Calculations on MgZrAu2 intermetallic (space group P63/mmc) with r2SCAN yield a basal-plane resistivity due to electron-phonon scattering at 300 K of 73.09 uOhm cm, a ρph(300 K) along c of 68.50 uOhm cm, a λe-ph of 0.337 and an electron mean free path λ (300 K) of 5.959 nm.
Calculations on D019 InTi3 with PBEsol yield a basal-plane resistivity due to electron-phonon scattering at 300 K of 99.51 uOhm cm, a ρph(300 K) along c of 43.45 uOhm cm, a λe-ph of 0.300 and an electron mean free path λ (300 K) of 3.933 nm.
Calculations on AgCd intermetallic (space group P4/mmm) with r2SCAN yield a basal-plane resistivity due to electron-phonon scattering at 300 K of 4.007 uOhm cm, a ρph(300 K) along c of 4.238 uOhm cm, a λe-ph of 0.291 and an electron mean free path λ (300 K) of 22.93 nm. In the lab, AgCd (Pm-3m) shows a resistivity of 6.6 μΩ cm (298 K).
Calculations on TiAg5 (space group P4/mmm) with r2SCAN (remark: doubtful: a missing or small moment may come from starting with too little spin, or none) yield a basal-plane resistivity due to electron-phonon scattering at 300 K of 19.70 uOhm cm, a ρph(300 K) along c of 33.01 uOhm cm, a λe-ph of 0.705 and an electron mean free path λ (300 K) of 8.747 nm.
Calculations on lutetium gold oxide (Lu2AuO2) (space group I4/mmm) with r2SCAN yield a basal-plane resistivity due to electron-phonon scattering at 300 K of 13.08 uOhm cm, a ρph(300 K) along c of 1711 uOhm cm, a λe-ph of 0.372 and an electron mean free path λ (300 K) of 11.37 nm.
With PBEsol, we obtain for HfVInN (space group P-3m1) (on the lattice of HfTiInN) a basal-plane resistivity due to electron-phonon scattering at 300 K of 49.09 uOhm cm, a ρph(300 K) along c of 201.1 uOhm cm, a λe-ph of 0.688 and an electron mean free path λ (300 K) of 4.193 nm.
With PBEsol, we obtain for ScCaTeSe (space group R3m) (same cell size and shape as CaYTeSe) a basal-plane resistivity due to electron-phonon scattering at 300 K of 46.05 uOhm cm, a ρph(300 K) along c of 76.18 uOhm cm, a λe-ph of 0.426 and an electron mean free path λ (300 K) of 4.004 nm.
With r2SCAN, we obtain for SrCa3Zn2 intermetallic (space group P4/mmm) a basal-plane resistivity due to electron-phonon scattering at 300 K of 22.81 uOhm cm, a ρph(300 K) along c of 27.10 uOhm cm, a λe-ph of 0.320 and an electron mean free path λ (300 K) of 7.090 nm.
Calculations on strontium cobalt germanide (SrCo2Ge2) (space group I4/mmm) with r2SCAN yield a basal-plane resistivity due to electron-phonon scattering at 300 K of 20.95 uOhm cm, a ρph(300 K) along c of 11.45 uOhm cm, a λe-ph of 0.162 and an electron mean free path λ (300 K) of 13.71 nm.
With r2SCAN, we obtain for TaNb2Mo5 (space group I4/mmm) (on the lattice of TaW2Mo5) a basal-plane resistivity due to electron-phonon scattering at 300 K of 4.242 uOhm cm, a ρph(300 K) along c of 4.281 uOhm cm, a λe-ph of 0.253 and an electron mean free path λ (300 K) of 18.63 nm.
Calculations on lanthanum ruthenium germanide (LaRu2Ge2) (space group I4/mmm) with PBEsol yield a basal-plane resistivity due to electron-phonon scattering at 300 K of 28.75 uOhm cm, a ρph(300 K) along c of 9.773 uOhm cm, a λe-ph of 0.247 and an electron mean free path λ (300 K) of 9.561 nm.
Calculations on Hf2V3Rh intermetallic (space group R-3m) with r2SCAN yield a basal-plane resistivity due to electron-phonon scattering at 300 K of 27.35 uOhm cm, a ρph(300 K) along c of 19.94 uOhm cm, a λe-ph of 0.190 and an electron mean free path λ (300 K) of 10.20 nm.